DFT results

[r2SCAN meta-GGA] (100)-oriented HfAuAg surface (space group P4/nmm, #129), thickness t = 6.9 Å: nearest-neighbor distance averaged over all atoms = 2.763 Å, z_max − z_min of the slab's atomic positions = 5.289 Å, shortest nearest-neighbor distance = 2.740 Å
[r2SCAN+D3(BJ)] VOF3 (space group Cmc21), sheet, 1 layer: cleaving energy = 0.28 J/m^2
[r2SCAN meta-GGA] Ti8C3P2N3 (space group P-3m1, #164): lattice parameter a = 3.094 Å, c = 21.28 Å
[DFT (PBEsol)] (100)-oriented HoRu2Ge2 surface (space group I4/mmm, #139), thickness t = 4.2 Å: nearest-neighbor distance averaged over all atoms = 2.541 Å, z_max − z_min of the slab's atomic positions = 2.915 Å, shortest nearest-neighbor distance = 2.486 Å
[r2SCAN meta-GGA] Ba6IrPtAu2 (space group R3, #146): density of states N(E) averaged over approximately EF ± 0.4 eV = 0.634 states/eV per atom
[rev-vdW-DF2] WAl12 (space group Im-3, #204) (remark: doubtful): density of states N(E) averaged over approximately EF ± 0.4 eV = 0.319 states/eV per atom
[r2SCAN+SOC] Ga2Al4N3As3 (space group P3m1, #156), substitutional Si on the As site (Si_As) (next to 1 Al and 3 Ga), 1 of 9 replaced (remark: doubtful: it includes the strain energy of another functional's geometry): substitution energy = 1.00 eV
[r2SCAN meta-GGA] (100)-oriented Fe5Ir surface (space group Cmmm, #65), thickness t = 6.1 Å: E_vac − EF = 4.91 eV
[PET-OMat-S (machine-learned potential)] Sc5Ni2Sn (space group Fmmm, #69), neutral vacancy on the Sc sublattice (V_Sc) (3-fold site), relative to the pure elements, supercell of 32 atoms: E_f = 2.06 eV
[DFT-LDA] Sc4Sb2PS (space group P2/m), neutral Sc vacancy (next to 2 P, 1 S and 3 Sb), 32-atom cell: density of states N(E) averaged over approximately EF ± 0.4 eV = 0.362 states/eV per atom
[DFT (PBEsol)] Nb3Se (space group Pm-3n, #223): ΔEf = -0.26 eV/atom
[mBEEF] K2HSBr (space group P21/m), (010) surface, 14.4 Å film: CBM depth below vacuum = 1.52 eV